{"formula": "hexagonal wurtzite AlN containing scandium on 16.7% of cation sites, arranged as whole columns along [0001]", "case": "no applied stress or strain, Al40Sc8N48 cell, mono-domain", "xc": "HSE", "elastic constant C11 [GPa]": 355, "elastic constant C12 [GPa]": 150, "elastic constant C13 [GPa]": 123, "elastic constant C33 [GPa]": 296, "elastic constant C44 [GPa]": 113}
{"formula": "BH2Cl/Ni(111) adsorption system", "xc": "RPBE//rev-vdW-DF2", "remark": "the same calculation in rev-vdW-DF2 missed its lab check", "adsorption energy (negative if bound) [eV]": -1.05, "formation energy (against BH3(g), HCl(g) and H2(g)) [eV]": -1.93}
{"formula": "gaseous GaH(OMe)2⁺", "case": "doublet, rearranged, cation of: hydridodimethoxogallium", "xc": "ωB97X-D3(BJ)", "shortest Ga-H distance [Å]": 1.517, "shortest Ga-O distance [Å]": 1.747}
{"formula": "TiAl", "sg": "No. 123", "case": "indices refer to the four-atom unit cell", "xc": "RPBE on rescaled r2SCAN geometries", "remark": "not checked against measurements", "bulk ballistic conductance per area at 300 K (along [100]) [×10¹⁵ S/m²]": 0.849}
{"formula": "cleavage of chlorine from surface-bound SiClF, with SiF and Cl both staying adsorbed, on C54-TiSi2(111) terminated by silicon", "xc": "rev-vdW-DF2", "remark": "the saddle has no imaginary mode on a rigid slab; the surface itself rearranges", "Si-Cl distance in the transition state (breaking bond) [Å]": 2.48, "net Bader charge on the adsorbate in the transition state [e]": -0.66, "zero-point correction to the forward barrier [eV]": -0.02}
{"formula": "clean tungsten (110) surface", "case": "ordered monolayer of the phosphonic acid C8H19O3P (R-PO(OH)2 → RPO3H* + ½ H2, R = octyl), molecular coverage 3.54 nm⁻², 1 per periodic cell", "xc": "optB88-vdW on rev-vdW-DF2 geometries", "remark": "this kind of calculation missed its lab check; such changes were mostly too negative; noisy by about 0.05 eV", "change in work function on coating [eV]": -2.12}
{"formula": "CH2NH(ads) → CH2N(ads) + H(ads) on Si-terminated NiSi2(111)", "xc": "optB88-vdW//rev-vdW-DF2", "remark": "not checked against measurements", "reaction energy (each species adsorbed separately) [eV]": 0.25}
{"formula": "Al3Sc", "sg": "No. 221", "case": "randomly distributed substitutional Al on Sc sites, c = 5.8/100 per lattice site, or 23% relative to Sc sites only", "xc": "GGA-PBEsol", "typical distance from Sc to the nearest Sc [Å]": 4.03, "typical distance from Sc to the nearest Al [Å]": 2.86, "typical distance from Al to the nearest Al [Å]": 2.84}
{"formula": "N substituting for O at the 180° domain wall on (010) in ferroelectric orthorhombic (Pca2_1) Hf0.5Zr0.5O2", "case": "wall propagation with each O staying in its own cation tetrahedron, tetragonal mode unflipped, zero polar-layer shift, (001)-layered cations, defect charge -1, 4-fold O site at (0.25, 0.25, 0.25) of the nonpolar prototype cell, areal defect density 1/(53 Å²)", "xc": "r2SCAN+rVV10", "remark": "not checked against measurements; uncorrected for its images' field, which can attract the wall", "barrier for the wall to step through the defect (easier direction) [eV]": 0.119, "barrier for the wall to step through the defect (harder direction) [eV]": 0.326, "highest overall climb for the wall to pass the defect (easier direction) [eV]": 0.351, "highest overall climb for the wall to pass the defect (harder direction) [eV]": 0.359}
{"formula": "gas-phase DEA channel Al(OH) + e⁻ → Al⁻ + OH", "xc": "r2SCAN-D4//ωB97X-D3(BJ)", "remark": "not checked against measurements", "thermochemical threshold energy at 0 K [eV]": 4.87}
{"formula": "methylated amorphous SiO2 with 2.8 Si-CH3/nm² and 1.4 OH/nm² (model of SiOCH)", "case": "reaction O-[C5H10F3Si]* + Ru(EtCp)2 → O-Ru(EtCp)* + [C5H10F3Si]EtCp (Ru(EtCp)2 = bis(ethylcyclopentadienyl)ruthenium) at a full inhibitor layer of (dimethylamino)dimethyl(3,3,3-trifluoropropyl)silane (bound by SiMe2(C2H4CF3)(NMe2) + H* → SiC5H10F3* + C2H7N; 0.7 per nm²), 1.45 nm² supercell, gas pressure 10 Pa", "xc": "transition-state theory on HSE06-D3(BJ)//r2SCAN+rVV10", "remark": "not checked against measurements; a higher saddle may lie on the way; from a constrained structure, not a true saddle; one patch of a glass that a learned potential made; the slab may have a lower form; with estimated vibrations", "log10 of the net rate per site in s⁻¹, ignoring competing reactions (150 °C)": -39.4, "log10 of the net rate per site in s⁻¹, ignoring competing reactions (250 °C)": -31.0, "log10 of the net rate per site in s⁻¹, ignoring competing reactions (350 °C)": -25.4}
{"formula": "wurtzite Al0.75Sc0.25N(0001) capacitor with Ti-terminated TiB2(0001) electrodes under short-circuit boundary conditions", "case": "8-cation-plane alloy film, zigzag-chain minority-cation order, AlB2-type TiB2 strained to match, abrupt contacts, single-domain state", "xc": "PBEsol on r2SCAN+rVV10 geometries", "remark": "the same calculation in HSE06 missed its lab check; the electrode is strained by up to 6.8%", "electron barrier (interface that the polarization points away from) [eV]": 1.00, "electron barrier (interface that the polarization points toward) [eV]": 1.38, "hole barrier (interface that the polarization points away from) [eV]": 2.65, "hole barrier (interface that the polarization points toward) [eV]": 2.27}
{"formula": "one Pt atom on a free-standing trigonal-prismatic (1H) MoS2 monolayer missing one S atom from its upper face", "case": "adsorbed from above", "xc": "r2SCAN+rVV10", "remark": "this method missed its lab check", "height above the sheet's mid-plane [Å]": 1.81}
{"formula": "interstitial C at the Σ5 (210)[001] symmetric tilt grain boundary in CsCl-type NiAl", "case": "1.36 solute atoms per nm²", "xc": "LAK + Landauer transport", "remark": "the same calculation in r2SCAN missed its lab check on pure metals' clean boundaries; may not be converged", "specific resistance added to the clean boundary's [fΩ m²]": -0.060, "specific resistance [fΩ m²]": 0.792, "mean electron reflection probability [%]": 44.5, "Landauer conductance per area [×10¹⁵ S/m²]": 0.5625}
{"formula": "adlayer of IrCp on Si-terminated IrSi(011) (axes b < a < c)", "case": "supercell area of 1.57 nm²", "xc": "rev-vdW-DF2", "remark": "a forced packing, past saturation", "work function (5.1 per nm²) [eV]": 4.49, "mean Bader charge per adsorbate (5.1 per nm²) [e]": -0.48}
{"formula": "AlH3Cl on the Al-terminated (110) surface of Al3Ti", "xc": "RPBE//rev-vdW-DF2", "remark": "the same calculation in rev-vdW-DF2 missed its lab check; some starts fell apart, so it may be short-lived", "formation energy (against Al(s), HCl(g) and H2(g)) [eV]": -1.50}